First-principles data

1. reduced-density amorphous InGaZnO₄ (ρ = 5.24 g cm⁻³), O atom (bonded to 1 In, 1 Ga and 1 Zn; 3.04 Å from the defect) at an O vacancy (charge 0; the missing O was bonded to 1 In and 2 Zn; nearest metals In at 1.7 Å, Zn at 1.7 Å, Zn at 2.9 Å, Ga at 3.1 Å and Ga at 3.3 Å): r²SCAN (remark: not checked against measurements; a learned potential made the glass; with the core hole its sign may differ) O 1s binding energy shift in the initial-state approximation, relative to the O mean in the pristine film -0.29 eV, O 1s binding energy shift without final-state effects, relative to the same atom in the absence of the defect -0.22 eV
2. non-crystalline In-Zn oxide of metal composition In:Zn = 1:1, O atom (bonded to 1 In and 3 Zn; 3.68 Å from the defect) at interstitial H (charge +1; as a hydroxyl; nearest metals In at 2.3 Å, Zn at 2.5 Å, In at 2.6 Å, In at 2.6 Å and In at 2.9 Å): r²SCAN (remark: not checked against measurements; a learned potential made the glass; without the cell's charged background, about 0.2 eV higher per unit of positive charge; with the core hole its sign may differ) O 1s binding energy shift in the initial-state approximation, relative to the O mean in the pristine film 0.23 eV, O 1s binding energy shift without final-state effects, relative to the same atom in the absence of the defect 0.47 eV